Relaxed structures from a DFT study of Be on Al's site at the Sb core of the 30° Shockley partial in AlSb (F-43m)

They can include metastable forms and reference structures, such as a clean host or a free molecule. Learned potentials proposed many of the starting structures, and made any amorphous part.

The defect in the dipole's cell (Al287BeSb288, charge -1), relaxed in r2SCAN:
576
Lattice="23.3494 -21.4254 1.0394 22.1577 21.4254 -0.9375 0 0 17.4789" pbc="T T T"
Sb 13.61 10.24 -0.396
Al 16.15 11.125 -0.26
Al 31.299 11.165 -0.331
Sb 18.718 6.671 -0.208
Sb 26.312 6.673 -0.18
Al 21.247 7.557 -0.175
Al 28.826 7.564 -0.24
Sb 21.228 10.234 -0.19
Sb 28.796 10.238 -0.243
Al 23.753 11.124 -0.185
Sb 16.179 13.808 -0.232
Al 18.717 14.694 -0.155
Al 26.288 14.698 -0.18
Al 18.772 3.992 -0.132
Al 26.385 4 -0.12
Sb 23.766 13.803 -0.147
Sb 18.782 17.371 -0.063
Sb 26.342 17.377 -0.097
Al 24.018 0.436 0.036
Al 21.317 18.278 -0.035
Al 16.337 0.431 0.091
Al 14.09 -3.071 0.312
Al 29.265 -3.119 0.254
Sb 13.798 -0.414 0.336
Sb 31.913 -7.561 0.424
Sb 34.467 -3.908 0.416
Al 11.625 -6.675 0.508
Al 34.445 -6.613 0.524
Sb 11.596 -3.986 0.531
Sb 9.128 -7.6 0.644
Al 6.713 -3.156 0.773
Al 37.029 -3.063 0.91
Sb 6.98 -0.475 0.881
Al 4.452 0.451 1.011
Sb 44.853 -0.467 1.173
Al 42.37 0.453 1.236
Sb 4.643 3.125 1.313
Sb 37.203 -0.402 1.367
Al 7.208 3.987 1.384
Sb 7.254 6.675 1.488
Al 37.581 4.082 1.62
Sb 37.619 6.745 1.665
Al 9.805 7.539 1.698
Sb 35.073 3.26 1.807
Al 32.584 7.622 1.799
Sb 32.566 10.281 1.824
Al 12.345 11.171 1.761
Sb 12.408 2.87 1.885
Sb 14.889 6.637 1.875
Sb 30.092 6.679 1.936
Sb 17.421 10.229 1.936
Al 14.886 3.941 1.965
Al 30.155 4.002 2.003
Sb 22.525 6.67 2.015
Al 17.423 7.544 1.961
Al 25.044 7.556 2.004
Sb 25.012 10.229 1.995
Al 19.955 11.121 1.991
Al 27.53 11.116 1.951
Sb 19.977 13.801 2.03
Sb 27.522 13.785 1.992
Al 22.506 14.697 2.046
Sb 32.744 -0.452 2.119
Sb 20.075 3.113 2.066
Sb 27.649 3.107 2.07
Al 22.593 3.997 2.078
Sb 22.564 17.375 2.134
Al 25.091 18.287 2.104
Sb 17.743 -0.452 2.224
Sb 25.294 -0.459 2.229
Al 20.237 0.442 2.208
Al 27.806 0.434 2.185
Sb 20.395 -18.293 2.396
Al 22.916 -17.388 2.361
Sb 22.989 -14.712 2.442
Sb 22.925 -4.014 2.382
Al 17.862 -3.12 2.388
Al 25.446 -3.13 2.384
Be 12.661 0.416 2.447
Al 17.972 -13.801 2.508
Al 25.517 -13.818 2.455
Sb 17.974 -11.13 2.539
Sb 25.545 -11.142 2.484
Al 28.08 -10.261 2.535
Al 20.492 -10.245 2.488
Sb 20.466 -7.572 2.472
Sb 28.072 -7.583 2.503
Al 15.42 -6.693 2.533
Al 22.987 -6.687 2.453
Sb 15.364 -4.026 2.469
Sb 30.564 -4.012 2.48
Al 33.091 -3.077 2.532
Al 12.933 -10.286 2.634
Sb 12.922 -7.627 2.63
Al 30.606 -6.69 2.583
Al 35.06 0.72 2.618
Sb 33.169 -11.186 2.69
Sb 35.716 -7.556 2.741
Al 10.381 -3.212 2.825
Al 7.874 -6.749 2.855
Sb 7.881 -4.091 2.947
Al 38.264 -6.7 2.982
Sb 38.324 -4.02 3.072
Al 40.888 -3.144 3.173
Sb 3.114 -0.452 3.163
Al 8.077 0.455 3.184
Al 0.612 0.457 3.256
Sb 10.496 -0.589 3.363
Sb 41.149 -0.475 3.409
Al 38.652 0.397 3.513
Sb 8.476 3.1 3.589
Sb 38.804 3.098 3.752
Al 11.086 3.897 3.926
Sb 11.071 6.606 3.917
Al 36.358 7.644 3.86
Al 33.869 4.186 4.001
Sb 33.827 6.827 3.993
Al 13.603 7.549 4.026
Sb 13.611 10.247 3.971
Al 31.302 11.127 4.035
Al 28.826 7.561 4.127
Sb 28.791 10.231 4.125
Al 16.15 11.134 4.108
Sb 16.176 13.82 4.14
Sb 16.268 3.104 4.168
Sb 31.427 3.11 4.174
Al 18.784 4.004 4.23
Al 26.377 3.992 4.248
Sb 18.725 6.678 4.157
Sb 26.312 6.667 4.188
Al 21.252 7.56 4.192
Sb 21.228 10.235 4.178
Al 23.753 11.122 4.183
Sb 23.757 13.797 4.222
Al 18.718 14.701 4.218
Al 26.275 14.689 4.188
Al 31.523 0.413 4.328
Sb 23.865 3.105 4.275
Sb 18.783 17.379 4.319
Sb 26.305 17.364 4.271
Al 21.324 18.286 4.338
Sb 21.491 -0.45 4.422
Sb 29.024 -0.46 4.41
Sb 14.04 -0.432 4.37
Al 16.514 0.438 4.409
Al 24.006 0.433 4.399
Sb 24.174 -18.291 4.532
Al 26.715 -17.393 4.542
Al 19.146 -17.398 4.6
Sb 26.786 -14.714 4.633
Al 21.732 -13.822 4.637
Sb 24.26 -7.581 4.645
Sb 19.127 -4.007 4.585
Sb 26.731 -4.023 4.59
Al 21.64 -3.121 4.552
Al 29.257 -3.123 4.631
Sb 19.214 -14.719 4.674
Al 29.333 -13.842 4.705
Sb 29.362 -11.154 4.729
Sb 21.751 -11.145 4.667
Al 24.276 -10.256 4.667
Al 16.709 -10.237 4.73
Sb 16.679 -7.568 4.72
Al 19.194 -6.678 4.654
Al 26.788 -6.697 4.673
Al 14.131 -3.094 4.653
Sb 14.192 -11.116 4.827
Sb 31.916 -7.563 4.792
Sb 34.481 -3.909 4.782
Al 31.903 -10.261 4.85
Al 11.686 -6.849 4.863
Al 34.45 -6.616 4.891
Sb 11.717 -4.222 4.861
Sb 9.142 -7.639 5.008
Al 6.65 -3.143 5.139
Al 35.11 0.719 5.235
Al 37.063 -3.1 5.261
Sb 6.718 -0.455 5.283
Al 4.272 0.484 5.403
Sb 44.87 -0.456 5.552
Al 42.357 0.446 5.634
Sb 37.42 -0.473 5.719
Sb 4.618 3.141 5.691
Al 7.191 4.002 5.761
Al 37.603 4.085 5.948
Sb 7.243 6.684 5.867
Sb 37.627 6.746 6.012
Sb 35.113 3.237 6.129
Al 9.799 7.534 6.067
Al 12.344 11.168 6.131
Sb 12.44 3.067 6.198
Sb 14.909 6.677 6.237
Al 32.579 7.633 6.208
Sb 32.565 10.291 6.217
Sb 10.45 -0.653 6.31
Al 14.963 3.996 6.315
Al 30.147 4.009 6.34
Sb 30.088 6.685 6.306
Al 17.443 7.564 6.327
Sb 17.429 10.243 6.303
Al 27.531 11.116 6.321
Sb 20.071 3.113 6.437
Sb 27.643 3.108 6.438
Sb 22.524 6.67 6.385
Al 25.045 7.555 6.373
Sb 25.013 10.229 6.364
Al 19.962 11.126 6.36
Sb 19.982 13.802 6.398
Sb 27.524 13.788 6.356
Al 22.509 14.696 6.417
Sb 32.956 -0.393 6.475
Al 22.592 3.995 6.452
Sb 22.567 17.373 6.508
Al 25.092 18.281 6.483
Sb 25.27 -0.463 6.601
Sb 17.716 -0.448 6.647
Al 12.848 0.433 6.573
Al 20.224 0.443 6.606
Al 27.769 0.434 6.577
Al 22.918 -17.393 6.732
Sb 22.921 -4.016 6.746
Sb 20.392 -18.297 6.77
Sb 22.991 -14.715 6.813
Al 25.522 -13.824 6.824
Sb 20.466 -7.573 6.836
Al 22.986 -6.688 6.82
Sb 15.363 -4.011 6.848
Sb 30.588 -3.99 6.846
Al 17.867 -3.118 6.772
Al 25.441 -3.132 6.753
Al 17.977 -13.798 6.87
Sb 17.976 -11.129 6.901
Sb 25.549 -11.145 6.854
Al 28.084 -10.258 6.902
Al 20.493 -10.245 6.854
Sb 28.082 -7.576 6.872
Al 15.415 -6.684 6.913
Al 33.12 -3.042 6.891
Al 12.933 -10.275 7.047
Al 30.618 -6.675 6.95
Al 10.406 -3.258 6.965
Sb 33.168 -11.19 7.061
Sb 12.918 -7.614 7.076
Sb 35.712 -7.557 7.114
Al 7.877 -6.749 7.203
Sb 7.894 -4.086 7.271
Al 38.259 -6.698 7.361
Al 8.185 0.449 7.354
Sb 38.307 -4.016 7.467
Al 40.867 -3.132 7.55
Sb 3.103 -0.463 7.595
Al 0.616 0.458 7.657
Sb 41.062 -0.453 7.808
Sb 8.508 3.077 7.936
Al 38.555 0.481 7.958
Sb 38.784 3.158 8.133
Al 36.369 7.594 8.224
Al 11.089 3.902 8.316
Al 33.864 4.054 8.345
Sb 11.075 6.61 8.291
Sb 13.611 10.245 8.342
Sb 33.852 6.724 8.351
Al 13.609 7.547 8.399
Al 31.3 11.164 8.407
Sb 16.252 3.111 8.547
Sb 31.388 3.131 8.533
Sb 18.721 6.675 8.529
Al 28.827 7.564 8.499
Sb 21.229 10.236 8.548
Sb 28.796 10.238 8.496
Al 16.152 11.128 8.478
Sb 16.179 13.81 8.507
Al 31.599 0.468 8.617
Sb 23.872 3.108 8.646
Al 18.784 3.998 8.604
Al 26.385 4 8.619
Sb 26.312 6.673 8.558
Al 21.251 7.559 8.564
Al 23.755 11.126 8.554
Sb 23.767 13.804 8.592
Al 18.718 14.695 8.584
Al 26.289 14.7 8.558
Sb 26.345 17.38 8.641
Sb 29.089 -0.452 8.747
Sb 18.783 17.372 8.676
Al 21.318 18.278 8.704
Sb 21.516 -0.455 8.789
Al 16.405 0.446 8.81
Al 24.016 0.436 8.774
Sb 24.173 -18.289 8.907
Al 26.711 -17.388 8.923
Al 21.651 -3.126 8.923
Sb 13.877 -0.466 8.915
Al 19.147 -17.389 8.973
Sb 19.211 -14.71 9.045
Sb 26.785 -14.711 9.012
Al 21.732 -13.819 9.006
Sb 21.751 -11.141 9.037
Al 24.277 -10.253 9.035
Sb 24.261 -7.576 9.013
Al 19.201 -6.69 9.023
Al 26.791 -6.694 9.041
Sb 19.141 -4.019 8.954
Sb 26.736 -4.017 8.957
Al 14.101 -3.131 9.036
Al 29.265 -3.12 8.994
Al 29.327 -13.83 9.08
Sb 29.361 -11.146 9.101
Al 16.713 -10.253 9.097
Sb 16.688 -7.582 9.083
Sb 14.208 -11.172 9.193
Al 31.902 -10.258 9.219
Sb 31.913 -7.561 9.163
Al 11.625 -6.676 9.241
Sb 11.588 -3.981 9.248
Sb 34.467 -3.908 9.156
Al 34.446 -6.613 9.263
Sb 9.127 -7.6 9.38
Al 6.716 -3.155 9.504
Al 37.029 -3.063 9.649
Sb 6.985 -0.471 9.604
Al 4.453 0.451 9.746
Sb 44.856 -0.466 9.912
Al 42.372 0.453 9.975
Sb 37.203 -0.402 10.106
Sb 4.644 3.125 10.053
Al 7.206 3.995 10.117
Sb 7.252 6.68 10.226
Al 37.581 4.083 10.359
Sb 37.619 6.746 10.404
Al 9.8 7.543 10.44
Sb 35.073 3.261 10.546
Al 32.584 7.621 10.538
Al 12.345 11.171 10.501
Sb 12.401 3.046 10.6
Sb 14.897 6.661 10.614
Sb 32.566 10.281 10.563
Al 14.946 3.974 10.705
Al 30.155 4.003 10.742
Sb 30.091 6.679 10.675
Al 17.436 7.555 10.701
Al 25.045 7.554 10.744
Sb 17.425 10.237 10.675
Sb 25.011 10.227 10.734
Al 19.959 11.125 10.731
Al 27.529 11.112 10.691
Sb 27.516 13.781 10.731
Sb 20.076 3.113 10.806
Sb 27.649 3.107 10.809
Al 22.595 3.997 10.818
Sb 22.524 6.67 10.755
Sb 19.978 13.804 10.769
Al 22.507 14.699 10.785
Al 25.092 18.288 10.843
Sb 32.744 -0.452 10.858
Al 27.804 0.434 10.925
Sb 22.566 17.376 10.874
Sb 17.749 -0.456 10.968
Sb 25.291 -0.459 10.968
Al 20.246 0.443 10.951
Sb 20.396 -18.293 11.136
Al 22.918 -17.388 11.101
Sb 22.924 -4.014 11.121
Al 17.873 -3.126 11.129
Al 25.446 -3.13 11.123
Sb 22.99 -14.712 11.182
Al 17.972 -13.799 11.247
Al 25.518 -13.819 11.195
Sb 25.546 -11.142 11.224
Al 20.492 -10.245 11.227
Sb 20.465 -7.572 11.212
Sb 28.073 -7.583 11.243
Al 22.987 -6.687 11.192
Sb 15.373 -4.033 11.208
Sb 30.565 -4.013 11.22
Al 12.679 0.425 11.173
Sb 17.973 -11.127 11.277
Al 28.081 -10.262 11.276
Al 15.423 -6.704 11.273
Al 30.607 -6.691 11.323
Al 33.091 -3.077 11.271
Sb 33.169 -11.183 11.431
Al 12.933 -10.286 11.372
Sb 12.92 -7.625 11.367
Al 35.058 0.721 11.354
Sb 35.716 -7.555 11.481
Al 7.869 -6.762 11.594
Al 10.377 -3.276 11.56
Al 38.265 -6.7 11.722
Sb 7.866 -4.103 11.684
Sb 38.324 -4.02 11.812
Al 40.888 -3.144 11.912
Sb 3.119 -0.452 11.903
Al 8.014 0.482 11.925
Al 0.615 0.457 11.996
Sb 41.149 -0.474 12.148
Sb 10.382 -0.662 12.181
Al 38.653 0.397 12.252
Sb 8.473 3.111 12.33
Sb 38.804 3.098 12.49
Al 36.358 7.645 12.599
Al 11.069 3.917 12.719
Al 33.868 4.186 12.74
Sb 11.068 6.62 12.666
Sb 33.827 6.827 12.733
Sb 13.611 10.248 12.712
Al 13.606 7.551 12.774
Al 16.151 11.135 12.85
Al 31.302 11.123 12.775
Sb 16.271 3.109 12.922
Sb 31.426 3.111 12.914
Sb 18.726 6.679 12.899
Sb 26.311 6.666 12.928
Al 21.254 7.56 12.933
Al 28.826 7.559 12.866
Sb 21.228 10.235 12.918
Sb 28.79 10.229 12.865
Al 23.753 11.121 12.923
Sb 16.176 13.821 12.88
Al 26.274 14.688 12.929
Sb 23.864 3.104 13.016
Al 18.793 4.005 12.974
Al 26.377 3.991 12.988
Sb 23.756 13.797 12.961
Al 18.718 14.701 12.958
Sb 26.303 17.363 13.012
Sb 29.023 -0.461 13.149
Al 24.004 0.432 13.14
Al 31.523 0.413 13.067
Sb 18.783 17.379 13.058
Al 21.324 18.286 13.078
Sb 21.488 -0.45 13.169
Al 16.563 0.449 13.167
Sb 24.176 -18.291 13.272
Al 19.146 -17.398 13.339
Al 26.718 -17.393 13.284
Sb 19.129 -4.008 13.329
Sb 26.731 -4.024 13.329
Al 21.642 -3.121 13.293
Sb 14.106 -0.483 13.269
Sb 19.214 -14.718 13.413
Sb 26.787 -14.715 13.374
Al 21.732 -13.822 13.376
Al 29.333 -13.842 13.449
Sb 21.751 -11.145 13.406
Al 24.276 -10.256 13.406
Sb 24.26 -7.581 13.384
Al 19.194 -6.68 13.395
Al 26.788 -6.697 13.413
Al 14.142 -3.165 13.413
Al 29.256 -3.123 13.37
Sb 29.363 -11.154 13.47
Al 16.709 -10.236 13.471
Sb 16.677 -7.566 13.465
Sb 31.916 -7.565 13.533
Sb 34.48 -3.91 13.521
Sb 14.192 -11.115 13.566
Al 31.904 -10.263 13.594
Al 11.685 -6.863 13.607
Al 34.45 -6.617 13.631
Sb 11.709 -4.234 13.617
Sb 9.139 -7.643 13.749
Al 6.648 -3.148 13.884
Al 37.063 -3.1 14
Sb 6.711 -0.457 14.041
Al 35.109 0.718 13.97
Al 4.265 0.484 14.149
Sb 44.87 -0.456 14.291
Al 42.357 0.446 14.373
Sb 4.62 3.14 14.433
Sb 37.42 -0.473 14.458
Al 7.195 4 14.519
Sb 7.245 6.682 14.611
Al 37.603 4.084 14.687
Sb 37.627 6.746 14.751
Al 9.801 7.53 14.828
Sb 35.113 3.236 14.868
Al 32.579 7.633 14.948
Al 12.343 11.168 14.874
Sb 12.436 3.056 14.963
Sb 14.906 6.674 14.982
Sb 30.088 6.685 15.047
Sb 17.428 10.24 15.044
Sb 32.565 10.291 14.959
Sb 10.451 -0.669 15.113
Al 14.96 3.992 15.075
Al 30.146 4.009 15.08
Sb 22.523 6.669 15.126
Al 17.441 7.561 15.07
Al 25.044 7.554 15.113
Sb 25.011 10.228 15.104
Al 19.961 11.124 15.101
Al 27.53 11.113 15.061
Sb 19.981 13.801 15.138
Sb 27.521 13.785 15.097
Sb 32.956 -0.393 15.213
Sb 20.07 3.112 15.182
Sb 27.643 3.108 15.178
Al 22.591 3.994 15.193
Al 22.508 14.695 15.157
Sb 22.566 17.371 15.247
Al 25.09 18.28 15.224
Sb 25.271 -0.464 15.341
Al 27.769 0.434 15.316
Sb 17.711 -0.445 15.421
Al 12.846 0.43 15.436
Al 20.221 0.442 15.357
Sb 20.392 -18.297 15.508
Al 22.917 -17.393 15.471
Sb 22.921 -4.016 15.487
Al 17.867 -3.116 15.515
Al 25.441 -3.132 15.493
Sb 22.991 -14.715 15.552
Al 17.977 -13.798 15.609
Al 25.522 -13.825 15.564
Sb 17.976 -11.129 15.641
Sb 25.549 -11.145 15.593
Al 28.084 -10.258 15.643
Al 20.493 -10.245 15.593
Sb 20.466 -7.573 15.576
Sb 28.082 -7.576 15.611
Al 22.986 -6.688 15.56
Sb 15.365 -4.013 15.624
Sb 30.588 -3.99 15.585
Al 33.12 -3.042 15.63
Al 15.415 -6.686 15.664
Al 30.618 -6.675 15.69
Al 10.404 -3.281 15.738
Sb 33.168 -11.193 15.806
Al 12.934 -10.277 15.788
Sb 12.919 -7.617 15.821
Sb 35.712 -7.557 15.854
Al 7.875 -6.754 15.946
Sb 7.887 -4.093 16.016
Al 38.259 -6.699 16.102
Al 8.171 0.452 16.12
Sb 38.307 -4.016 16.207
Al 40.867 -3.132 16.289
Sb 3.099 -0.464 16.34
Al 0.613 0.458 16.398
Sb 41.061 -0.453 16.547
Al 38.555 0.48 16.697
Sb 8.525 3.076 16.685
Sb 38.784 3.157 16.872
Sb 11.08 6.582 17.04
Al 36.369 7.592 16.964
Al 11.126 3.862 17.134
Al 33.864 4.053 17.085
Sb 33.852 6.723 17.091
Al 13.604 7.541 17.148
Sb 16.243 3.103 17.3
Sb 31.388 3.131 17.273
Al 31.599 0.468 17.356
Sb 23.873 3.107 17.386
Sb 21.52 -0.456 17.532
Sb 29.089 -0.452 17.486
Sb 24.172 -18.289 17.645
Al 19.146 -17.39 17.712
Al 26.71 -17.388 17.663
Al 21.731 -13.819 17.745
Sb 19.14 -4.018 17.697
Sb 26.736 -4.017 17.696
Al 21.649 -3.127 17.663
Sb 19.211 -14.71 17.784
Sb 26.785 -14.711 17.751
Al 29.328 -13.832 17.825
Sb 21.751 -11.141 17.776
Sb 29.361 -11.147 17.841
Al 16.713 -10.255 17.838
Al 24.276 -10.253 17.774
Sb 16.689 -7.585 17.829
Sb 24.261 -7.577 17.752
Al 19.201 -6.689 17.763
Al 26.791 -6.693 17.78
Sb 14.209 -11.173 17.933
Al 31.902 -10.257 17.961
